1. H-covered Si(001)-(2×1) with unrebonded SB step edges, apart from the reacting sites, reaction SiHCl3(g) → SiHCl2* + Cl* (dissociative adsorption) at two neighbouring atoms of a step's edge (bare Si and bare Si), 4.73 nm² surface cell: transition-state theory on RPBE//r²SCAN+rVV10 (remark: r2SCAN+rVV10 missed its lab check on barriers; a higher saddle may lie on the way; a spin crossing wasn't calculated) log10 of the reaction rate per free site in s⁻¹ from the gas at 1 Torr and 400 °C -7.6, log10 of the reaction rate per free site in s⁻¹ from the gas at 1 Torr and 600 °C -5.6, log10 of the reaction rate per free site in s⁻¹ from the gas at 1 Torr and 800 °C -4.2, log10 of the reaction rate per free site in s⁻¹ from the gas at 1 Torr and 1000 °C -3.3
2. amorphous SiO₂ surface with 1.4 free OH/nm², etch step (*O)3Si(OH) + HCl(g) → (*O)3SiCl + H2O(g) (HCl replacing OH), four-coordinate Si site, Si-O = 1.62/1.64/1.64/1.66 Å in the initial state, 1.62 Å bond dissociates, 1.45 nm² periodic cell: transition-state theory on HSE06-D3(BJ)//r²SCAN+rVV10 (remark: r2SCAN+rVV10 missed its lab check on barriers; one patch of a glass that a learned potential made; one site of one small amorphous model; other bonds change too; the surface is metastable, as it has a lower form) log10 of the reaction rate per free site in s⁻¹ from the gas phase at 1 Torr and 25 °C -12.8, log10 of the reaction rate per free site in s⁻¹ from the gas phase at 1 Torr and 250 °C -6.5, log10 of the reaction rate per free site in s⁻¹ from the gas phase at 1 Torr and 600 °C -3.1, base-10 logarithm of the first-order rate constant in s⁻¹ for reaction of the adsorbed reactant at 25 °C -8.9, base-10 logarithm of the first-order rate constant in s⁻¹ for reaction of the adsorbed reactant at 250 °C 0.0, base-10 logarithm of the first-order rate constant in s⁻¹ for reaction of the adsorbed reactant at 600 °C 4.6